Cu24Al7Bi (space group Imm2) / DFT-r2SCAN / magnetic moment per atom 0.0 μ_B/atom
tungsten(VI) oxide (space group R3c) / DFT-r2SCAN / magnetic moment per atom 0.0 μ_B/atom
HoTa3O9 (space group P21/m) / DFT-r2SCAN (remark: 4f moments left out) / magnetic moment per atom 0.0 μ_B/atom
tetratin triphosphide (space group R-3m) / r²SCAN+rVV10 / magnetic moment per atom 0.0 μ_B/atom
Ca2GaGeN (space group P21/m) / DFT-r2SCAN / magnetic moment per atom 0.0 μ_B/atom
gold lead phosphide (Au2PbP2) (space group Cmcm) / DFT-r2SCAN / magnetic moment per atom 0.0 μ_B/atom
samarium(III) sulfide (space group Pnma) / HSE06+D3 (remark: 4f moments left out) / magnetic moment per atom 0.0 μ_B/atom
Ca2ZrTiSi2O10 (space group P-1) / DFT-HSE06 / magnetic moment per atom 0.0 μ_B/atom
gadolinium thorium telluride (GdThTe6) (space group Pm) / r²SCAN+rVV10 (remark: the magnetic order is undecided) / magnetic moment per atom 0.0 μ_B/atom
gold scandium niobium sulfide (Au8Sc7NbS16) (space group C2/m) / r²SCANh / magnetic moment per atom 0.0 μ_B/atom
Cs7RbHg4Ge4Te16 (space group F222) / HSEsol / magnetic moment per atom 0.0 μ_B/atom
lithium hafnium germanide (LiHfGe) (space group I4/mmm) / DFT-r2SCAN / magnetic moment per atom 0.0 μ_B/atom